crystal; space group; case; theory; remark; result; experimental value
Ta4C3N; Pm-3m; -; r²SCAN; -; "DOS at E_F with SOC 0.33 per eV per atom; atomization energy per atom with SOC 7.98 eV atom⁻¹"; -
GaCuLa2Se5; Cmc21; substitutional N impurity at the Se site (N(Se)), Wyck. 4a, frac. coords. 0 0.29 0.03; DD-RSH-CAM; further charges may be stable; "(0/-) defect level above the top of the valence band 0.81 eV; (0/-) defect level below the bottom of the conduction band 0.79 eV"; -
AlGaSb2; I-42d; interstitial Sb (Sb(i)), defect formation energy minimized over growth conditions; r2SCAN+rVV10 with HSE06 band edges; -; formation energy with the Fermi level at midgap 3.15 eV; -
delafossite platinum cobaltate; -; (0001)-oriented surface, Pt termination above O; r2SCAN+U; -; work function 5.20 eV; -
WIn6O12; R-3; O vacancy defect (v(O)), Wyckoff site 18f, x = 0.02, y = 0.18, z = 0.88; r2SCAN with HSE06 band edges; further charges may be stable; "no. of unpaired e⁻ (charge +2) 0.00; no. of unpaired e⁻ (charge +1) 1; no. of unpaired e⁻ (charge 0) 0.00"; -
ZrNi2P2; I4/mmm; (001) surface, ending in half a plane of Zr over P; r²SCAN; -; work function 2.93 eV; -
Mg2BaGe2; I4/mmm; neutral Ge vacancy defect (v(Ge)), germanium-rich environment; r²SCAN; -; defect formation enthalpy ΔH_f 1.59 eV; -
PtxHf1−xSe2 (x = 0.762); P-3m1; random-alloy phase; r2SCAN+rVV10; -; "E_mix 39.3 meV atom⁻¹; symmetric Margules parameter W 0.650 eV per shared site; volumetric mass density 8.44 g/cc; relative excess volume V^E/V_Vegard 3.5 %"; -
rhombohedral lithium tantalate; R3c; Cl hopping between interstitial positions, singly negative; r²SCAN; In r2SCAN another form that isn't compact lies up to 0.3 eV below the one that the barrier counts from; 3D migration barrier 1.05 eV; -
GaSr2; C2/m; -; r2SCAN+rVV10; -; "basal spacing of the crystal 8.06 angstrom; minimum interlayer atom–atom distance 4.29 angstrom"; -
NbLa3O7; C2221; (001)-oriented surface, O termination above O and LaNb, from the bulk band edges; HSE; -; ionisation energy 6.62 eV; -
wurtzite indium phosphide; -; (11-20)-oriented surface, InP termination above InP, from the bulk band edges; r2SCAN+rVV10; -; EA 4.17 eV; InP (cubic, F-43m): electron affinity 4.4 eV